CoSi2 (cobalt disilicide) in Fm-3m, fluorite structure, uniaxial tension along [210], all other stress components relaxed by DFT (r2SCAN) (remark: past the first instability in r2SCAN) => transverse strain along [001] at 27.5% tensile strain -7.7 %, transverse strain along [001] at 30% tensile strain -8.0 %, transverse strain along [001] at 32.5% tensile strain -8.2 %, transverse strain along [001] at 35% tensile strain -8.5 %, transverse strain along [001] at 37.5% tensile strain -8.7 %, transverse strain along [001] at 40% tensile strain -8.9 %
low-density a-InGaZnO4 model with ρ = 5.53 g·cm⁻³, O atom (bonded to 3 In and 1 Zn; 2.66 Å from the defect) at an O vacancy (charge 0; the missing O was bonded to 3 In; nearest metals In at 1.8 Å, In at 2.3 Å, In at 2.3 Å, Ga at 3.6 Å and Zn at 3.6 Å) by LAK on r²SCAN geometries (remark: such values missed their lab check; a learned potential made the glass) => ¹⁷O QCC (C_Q) 1.86 MHz
WCl5/a-SiO2 (dried surface, strained exposed Si, 1.4 free OH nm⁻²), not dissociated, surface concentration 0.69E14 cm-2 by r²SCAN+rVV10 (remark: this method missed its lab check; one small patch, and a learned potential made the glass; the surface is metastable, as it has a lower form; at best metastable, as a reacted form is lower in r2SCAN+rVV10; a bond of the surface opens) => adsorbate binding energy Eb (more negative = stronger binding) -1.34 eV
hydroxylated m-HfO2(-111) with 2.3 terminal and 2.3 bridging OH groups per nm², reaction O-MoCl4* + H2O → O-MoCl3(OH)* + HCl (co-reactant's ligand exchange; following O-H* + MoCl5 → O-MoCl4* + HCl; the grafted Mo is bonded to two O of the surface), cell cross-section 1.31 nm² parallel to the surface by transition-state theory on RPBE//r²SCAN+rVV10 (remark: r2SCAN+rVV10 missed its lab check on barriers; a higher saddle may lie on the way; the barrier may be largely the molecule's release from another site) => log10 of the rate in s⁻¹ per unoccupied site for gas-phase reactant at 1 Torr crossing the barrier at 300 °C -7.1, log10 of the rate in s⁻¹ per unoccupied site for gas-phase reactant at 1 Torr crossing the barrier at 400 °C -5.7, log10(k/s⁻¹) from the adsorbed state at 100 °C -11.1, log10(k/s⁻¹) from the adsorbed state at 200 °C -6.0, log10(k/s⁻¹) from the adsorbed state at 300 °C -2.6, log10(k/s⁻¹) from the adsorbed state at 400 °C -0.3
a-In–Ga–Zn–O with cation ratio In:Ga:Zn = 3:1:2, O atom (neighbours Zn at 1.88 Å (which has 4 O), Zn at 2.14 Å (4 O), In at 2.16 Å (6 O), In at 2.23 Å (5 O); 2.4 Å from the defect) at interstitial H (charge -1; as H on metal; nearest metals Zn at 1.8 Å, In at 1.9 Å, In at 2.8 Å, Zn at 3.1 Å and Ga at 3.3 Å) by DFT (r2SCAN) (remark: not checked against measurements; a learned potential made the glass; usually not the lowest form at this charge; without the cell's charged background, about 0.2 eV higher per unit of positive charge; with the core hole its sign may differ) => O 1s binding energy shift without final-state effects, relative to the O average in the defect-free film -0.16 eV, O 1s binding energy shift without final-state effects, relative to the same atom in the absence of the defect -0.68 eV
Si3N4 (silicon nitride) in P63/m, β-Si3N4-type lattice, compressed along [0001], other strains unconstrained by DFT (r2SCAN) (remark: past the first instability in r2SCAN) => lateral strain ε_lat parallel to [2-1-10] at 12% axial shortening 2.0 %, lateral strain ε_lat parallel to [2-1-10] at 14% axial shortening 2.3 %, lateral strain ε_lat parallel to [2-1-10] at 16% axial shortening 2.6 %, lateral strain ε_lat parallel to [2-1-10] at 18% axial shortening 2.9 %, lateral strain ε_lat parallel to [2-1-10] at 20% axial shortening 3.0 %, lateral strain ε_lat parallel to [2-1-10] at 22% axial shortening 3.4 %
amorphous In-Zn-O with In:Zn = 2:1, O atom (bonded to 3 In and 1 Zn at 1.98 to 2.12 Å), non-defective cell, melt-quench realization 1 by LAK on r²SCAN geometries (remark: such values missed their lab check; a learned potential made the glass) => ¹⁷O QCC (C_Q) -1.53 MHz
Ga2O3 (amorphous), Ga atom (neighbours O at 1.83, 1.84, 1.85 and 1.87 Å; nearest metal Ga at 3.03 Å; 4.59 Å from the defect) at an O vacancy (charge +1; the missing O was bonded to 3 Ga; nearest metals Ga at 1.9 Å, Ga at 2.2 Å, Ga at 2.3 Å, Ga at 3.3 Å and Ga at 3.4 Å) by LAK on r²SCAN geometries (remark: not checked against measurements; a learned potential made the glass; the isotropic part lacks core polarization; this form is never the stable one in HSE06) => isotropic component of the ⁶⁹Ga hyperfine coupling tensor 55.5 MHz, principal hyperfine parameter Aii(⁶⁹Ga), smallest by absolute value 52.2 MHz, ⁶⁹Ga hyperfine principal value (intermediate in magnitude) 52.5 MHz, largest-magnitude principal component of the gallium-69 hyperfine interaction 61.7 MHz
gas-phase dissociation TaCl3(OiPr)⁺ → TaCl2(OiPr) + Cl⁺ by ωB97M-V//ωB97X-D3(BJ) (remark: not checked against measurements; spin-contaminated) => dissociation energy at 0 K 10.88 eV
H-covered 4H-SiC(11-20), reaction H* + H* → H2(g) (recombinative desorption) at two bonded surface atoms (Si-H and C-H), 1.07 nm² cell by HSE06-D3(BJ)//r²SCAN+rVV10 (remark: not checked against measurements) => reaction energy to the separated products 3.15 eV, reaction energy, final state = products on the surface before desorption 3.04 eV, energy cost of desorbing the gaseous product from the surface 0.12 eV
single gas-phase pair of neutral Br and Kr atoms, classical trajectories on the repulsive branch of the lowest potential curve found, at the stated c.m. energy by scalar-relativistic ωB97M-V (remark: not checked against measurements) => σMT(E = 100 eV) 4.77 Å², σMT(E = 300 eV) 2.84 Å², σMT(E = 1000 eV) 1.48 Å², σMT(E = 3000 eV) 0.776 Å²
gas-phase dissociative attachment (e + SiH(SH) → SH⁻ + SiH) by CCSD(T)//ωB97X-D3(BJ) (remark: not checked against measurements) => Eth (thermochemical, 0 K) 1.53 eV
cubic BAs in F-43m, interstitial Ta, with the pure elements as reservoirs by r²SCAN with HSE06 band edges (remark: a lower state may be missing; not checked against measurements) => ΔHf (EF = E_VBM + Eg/2) 6.05 eV, stable charge state q at midgap EF 1 e
a-In–Ga–Zn–O with cation ratio In:Ga:Zn = 5:1:3, O atom (bonded to 2 In and 1 Ga; 3.30 Å from the defect) at an O vacancy holding one H (charge +1; as H on metal; the missing O was bonded to 1 Ga and 2 Zn; nearest metals Ga at 1.8 Å, Zn at 2.0 Å, Zn at 2.3 Å, Zn at 2.9 Å and Zn at 3.2 Å) by DFT (r2SCAN) (remark: such values missed their lab check; a learned potential made the glass) => ¹⁷O QCC (C_Q) -4.05 MHz, electric-field-gradient (EFG) asymmetry η 0.82
clean AlN(11-20), reaction Be (adatom) + Al (top layer) → Be (top layer) + Al (adatom) (an adatom's exchange into the top layer), 1.07 nm² cell by ωB97M-V//r²SCAN+rVV10 (remark: not checked against measurements) => barrier height 1.21 eV, activation energy for the back reaction 1.83 eV
NiAl (nickel monoaluminide) in Pm-3m, under [100] uniaxial tensile stress by DFT (r2SCAN) => transverse strain along [010] at 1% tensile strain -0.4 %, transverse strain along [010] at 2.5% tensile strain -1.0 %, transverse strain along [010] at 5% tensile strain -1.9 %, transverse strain along [010] at 7.5% tensile strain -2.8 %, transverse strain along [010] at 10% tensile strain -3.8 %, transverse strain along [010] at 12.5% tensile strain -4.7 %